DFT results

According to r2SCAN, MnGa$_2$AlS$_6$ in C2/c has a mean phonon frequency ⟨ω⟩ for Mn atoms of 185 cm⁻¹, a mean phonon frequency ⟨ω⟩ for Ga atoms of 179 cm⁻¹, a mean phonon frequency ⟨ω⟩ for Al atoms of 266 cm⁻¹ and a mean phonon frequency ⟨ω⟩ for S atoms of 255 cm⁻¹.

According to r2SCAN, ZnInON in Pmc2$_1$ has a P$_{sp}$ of 94.7 μC/cm², a ferroelectric switching barrier (upper bound) of 48.0 meV atom⁻¹, an upper limit on the depth of the polar energy well of 48.0 meV atom⁻¹, an upper limit of the intrinsic coercive field of 16.1 MV/cm and an energy of the nonpolar reference structure relative to the polar phase of 48.0 meV atom⁻¹.

At the r2SCAN level, Li$_9$NS$_3$ in Pm$\bar{3}$m shows a vibrational free energy at 50 K of 61 meV atom⁻¹, a vibrational free energy at 100 K of 60 meV atom⁻¹, a vibrational free energy at 200 K of 53 meV atom⁻¹, a vibrational free energy at 298 K of 38 meV atom⁻¹, a vibrational free energy at 600 K of -46 meV atom⁻¹ and a vibrational free energy at 1000 K of -214 meV atom⁻¹.

According to HSE06 with spin–orbit coupling, Sr$_2$MgSbAs in Cmc2$_1$ has a relaxation-time-normalized electrical conductivity of the undoped crystal parallel to the a axis at 900 K of 0.0031 ×10¹⁸ per Ω m s, an undoped conductivity σ along lattice vector b divided by scattering time τ at 900 K of 0.00042 ×10¹⁸ per Ω m s and an intrinsic σ/τ along c at 900 K of 0.00089 ×10¹⁸ per Ω m s.